compound; symmetry; functional; result
Li2InAsS4; Imma; r²SCAN+SOC; "spin-splitting energy ΔE (VB) 0.00 meV; valence-band spin-splitting coefficient α 0.00 eV Å; SOC-induced conduction-band spin splitting 0.00 meV; linear spin-splitting coefficient of the conduction band 0.00 eV Å"
TlCu2AsCl6; R-3; r²SCAN+SOC; "spin-splitting energy ΔE (VB) 0.00 meV; valence-band spin-splitting coefficient α 0.00 eV Å; SOC-induced conduction-band spin splitting 0.00 meV; linear spin-splitting coefficient of the conduction band 0.00 eV Å"
FrPb(CO3)F; P-6m2; r²SCAN+SOC; "spin-splitting energy ΔE (VB) 11 meV; SOC-induced conduction-band spin splitting 320 meV"
Na5GeP3; P2_1/c; r²SCAN+SOC; "spin-splitting energy ΔE (VB) 0.00 meV; valence-band spin-splitting coefficient α 0.00 eV Å; SOC-induced conduction-band spin splitting 0.00 meV; linear spin-splitting coefficient of the conduction band 0.00 eV Å"